First-principles data

[r2SCAN] BaNbF6 [R-3m]: magnitude of e²qQ/h at the Nb site = 143 MHz, highest zero-field quadrupole resonance frequency of the Nb nuclei = 23.8 MHz, principal component of the electric field gradient at the fluorine site = 4.53 ×10²¹ V/m², asymmetry parameter of the electric field gradient at F = 0.04
[r2SCAN] CoNi₂Rb₂S₄ [Fmmm]: magnetic moment = 0.1 μB/atom
[r2SCAN] InPt₂SnSr [P2₁/m]: interband part of Im ε(ω) at a photon energy of 0.5 eV = 69, interband part of Im ε(ω) at a photon energy of 0.75 eV = 55, interband part of Im ε(ω) at a photon energy of 1 eV = 39, interband part of Im ε(ω) at a photon energy of 1.25 eV = 29, interband part of Im ε(ω) at a photon energy of 1.5 eV = 25, interband part of Im ε(ω) at a photon energy of 2 eV = 15
[r²SCAN+rVV10] Ag2(NH3)4SO4 [P-421c]: elastic stiffness constant C11 = 40.8 GPa, elastic stiffness constant C12 = 22.3 GPa, elastic stiffness constant C13 = 26.3 GPa, elastic stiffness constant C33 = 58.7 GPa, elastic stiffness constant C44 = 10.3 GPa, elastic stiffness constant C66 = 13.1 GPa; vs experiment: C11 = 34.09 GPa (single crystal, 293 K), C12 = 18.96 GPa (single crystal, 293 K), C13 = 18.3 GPa (single crystal, 293 K), C33 = 42.57 GPa (single crystal, 293 K), C44 = 7.9 GPa (single crystal, 293 K), C66 = 11.6 GPa (single crystal, 293 K)
[r²SCAN+rVV10] I₆Na₂Zr [R-3]: cell volume per atom = 38 Å3/atom
[r²SCAN+U] Tl2Pu2Br7 [Cmmm]: shortest Pu–Br bond length = 3.01 Å, shortest Tl–Br bond length = 3.23 Å
[r²SCAN+rVV10] I₈RaSr₃ [R-3m]: computed band gap = 4.0 eV
[r2SCAN] MgZr4Ru5 [P4/mmm]: cell volume per atom = 17 Å3/atom